DFT results

Compound  Space group  Case  Functional  Remark  Result
bare (100)-oriented silicon surface with asymmetric dimers in a primitive (2×2) pattern  -  surface Si atom (bonded to 3 Si, and to Hf of the adsorbate; 0.2 Å below the adsorbate-free surface's top heavy atom) beside intact adsorbed HfCp(NMe2)3, coverage 0.85 per nm²  HSE06 ΔSCF on r2SCAN+rVV10 geometries  its lab check passed, but had no case like this; partly dissociated, with a bond stretched by over 18%  Si 2p3/2 core-electron binding energy (CEBE) from the adsorbate-free substrate's vacuum level on a scale anchored to one measured line 103.63 eV; Si 2p3/2 core-level shift with respect to the substrate line -0.66 eV
fluorinated α-Al2O3(0001) with 15.3×10¹⁴ F/cm²  -  ligand transfer F* + BCl3 → Cl* + BFCl2, which hands Cl to a top Al atom (originally bonded to 3 O and 3 F), 1.37 nm² cell  HSE06-D3(BJ)//r2SCAN+rVV10  not checked against measurements; a surface atom is also pulled from its site  energy of the adsorbed product state with respect to the separated reactants 1.72 eV
2×1 reconstruction of the clean Ge(001) surface  -  reaction BH3(g) → BH2* + H* (dissociative adsorption; BH2 goes to the Sn atom and H to the Ge atom) at the two atoms of one dimer (bare Ge and bare Sn), 2.56 nm² cell  r2SCAN+rVV10  this method missed its lab check on barriers  apparent activation energy (TS relative to the separated reactants) -0.98 eV; reverse barrier height Eb,rev 0.24 eV
transition state of the gas-phase reaction Si(CH3)3(N(CH3)2) + Si(NH2)4 → Si(CH3)3(NH2) + Si(NH2)3(N(CH3)2)  -  singlet path, step 2 of 2; second reactant: a molecular model of an amino group; surface modeled: silicon nitride  ωB97X-D3(BJ)  -  Si-N distance (shorter bond that the reaction breaks) 1.97 Å; Si-N Mayer bond order (shorter bond that the reaction breaks) 0.72; Si-N distance (longer bond that the reaction breaks) 2.01 Å; Si-N Mayer bond order (longer bond that the reaction breaks) 0.63; Si-N distance, shorter of the reaction's new bonds 1.90 Å; Si–N bond order (Mayer) for the shorter of the bonds formed in the reaction 0.70
hexagonal lanthanum(III) oxide  P-3m1, trigonal  Cu_i defect  r2SCAN with HSE06 band edges  a lower state may be missing; such peaks were too low in GaN  peak emission energy Eem for hole capture at charge -1 (if radiative) 2.78 eV
amorphous AlN network  -  reaction Al-N + HBr → Al-Br + H-N of one molecule with one Al-N bond, at one 1.9 Å bond picked as typical, with the attacked Al bonded to 4 N, and the leaving N to 4 Al at angles of 112°, 116° and 121° to the bond  r2SCAN+rVV10  a learned potential made the glass; other bonds change too; the molecule falls apart with no barrier; the attacked bond doesn't fully break  ΔE_ZPE for the reaction (starting from the free gas and the empty glass) 0.18 eV
m-Hf0.5Zr0.5O2 (space group P21/c) with substitutional Al at 6.25% and Ge at 3.12% of cation sites plus charge-compensating vacancies at 1.56% of O sites  -  stress-free, one quasi-random Zr15Hf14Al2GeO63 cell  LDA  not checked against measurements  calculated energy band gap (counting any defect levels) 3.52 eV
oxygen vacancy near the a-Al2O3/a-In3GaZn2O8 interface  -  5.2 Å into the amorphous In3GaZn2O8 from interface 2, at a site bonded to 2 In + 2 Zn  HISS  one site in one model; shallow levels aren't counted; a lower structure may be missing  stable charge state q at EF = EV (amorphous In3GaZn2O8) 2 e; equilibrium charge state at EF = EC in a-In3GaZn2O8 0.00 e